Calculated properties

Cs2O, sheet
functional: optB88-vdW
frequency of the lowest Γ-point optical mode (negative values denote imaginary frequencies): 53.89 cm-1

Ba3Te2O9 (R-3m)
functional: PET-OMat-S (machine-learned potential)
frequency of the lowest Γ-point optical mode (negative values denote imaginary frequencies): -159.4 cm-1